## SiOCH, modeled as methylated amorphous SiO2 with 2.8 Si-CH3 and 1.4 OH per nm², reaction [C2H3O2]* + Ta(NMe2)5 → NMe2* + [C2H3O2]Ta(NMe2)4 (Ta(NMe2)5 = pentakis(dimethylamido)tantalum) at a full inhibitor layer of acetic acid (bound by AcOH + OH* → C2H3O2* + H2O; 0.7 per nm²), 1.45 nm² cell
r2SCAN+rVV10 results
remark: one patch of a glass that a learned potential made; the slab may have a lower form
Bader partial charge on the reacting Si atom in the transition-state structure: 3.28 e
Bader partial charge on the reacting O atom in the transition-state structure: -1.31 e
Bader partial charge on the reacting Ta atom in the transition-state structure: 2.66 e
Bader partial charge on the reacting N atom in the transition-state structure: -1.42 e

## β-Si3N4(0001) with 6.0 NH2 and 6.0 NH per nm², reaction N-Si(SiCl3)Cl2* + H → N-Si(SiCl3)Cl* + HCl (ligand's removal by a hydrogen atom; following N-H* + Si2Cl6 → N-Si(SiCl3)Cl2* + HCl; the grafted Si is bonded to one NH of the surface; SiCl3 = trichlorosilyl), 1.50 nm² cell
r2SCAN+rVV10 results
q_Bader of the reacting Si atom at the TS: 2.14 e
q_Bader of the reacting Cl atom at the TS: -0.50 e
q_Bader of the reacting H atom at the TS: 0.09 e